1. InAgSTe (Cc): r2SCAN meta-GGA cell volume per atom 28.9 Å³ per atom
2. TaTiO4 (P2/c): PET-OMat-S (machine-learned potential) cell volume per atom 11.4 Å³ per atom